Calculated properties

1. ScF₃(100), fivefold site, ligand transfer F* + BBr3 → Br* + BFBr2, which hands Br to a top Sc atom (originally bonded to 5 F), periodic surface cell, 1.62 nm² in area: ωB97M-V//r2SCAN+rVV10 (remark: not checked against measurements) ΔE of the deepest bound state found vs. the separated reactants -2.42 eV, reaction energy from the strongest-bound state located to the separated products 1.63 eV
2. GaF₃(011̄2), fivefold site, ligand transfer F* + AlCl(CH3)2 → Cl* + AlF(CH3)2, which hands Cl to a top Ga atom (originally bonded to 5 F), periodic surface cell, 2.01 nm² in area: r2SCAN+rVV10 (remark: not checked against measurements) ΔE of the deepest bound state found vs. the separated reactants -3.10 eV
3. HfF₄(100), ligand transfer F* + AlCl(CH3)2 → Cl* + AlF(CH3)2, which hands Cl to a top Hf atom (originally bonded to 6 F), periodic surface cell, 1.52 nm² in area: rev-vdW-DF2//r2SCAN+rVV10 (remark: not checked against measurements) ΔE of the deepest bound state found vs. the separated reactants -1.59 eV, reaction energy from the strongest-bound state located to the separated products 1.60 eV
4. α-AlF₃(011̄2) decorated with a single added AlF₃ unit, ligand transfer F* + BBr3 → Br* + BFBr2, which hands Br to the added Al atom (originally bonded to 5 F), periodic surface cell, 1.92 nm² in area: RPBE//r2SCAN+rVV10 (remark: not checked against measurements) ΔE of the deepest bound state found vs. the separated reactants -0.15 eV, reaction energy from the strongest-bound state located to the separated products -0.13 eV